crystal, theory, remark, 5-fold coordinated Sn fraction [%], 6-fold coordinated Sn fraction [%], 7-fold coordinated Sn fraction [%]
a-SnZnO_x (Sn:Zn = 2:1), r²SCAN, a learned potential made the glass; not checked against measurements, 21, 76, 4